Simulation summary

rock salt PbSe, +1.5% uniaxial strain along [001] by PBEsol (remark: doubtful: the gap is so narrow that the bands may be inverted) -> me* 0.10 mₑ [experiment: unstrained PbSe (Fm-3m): electron mass = 0.07 m_e (300 K)]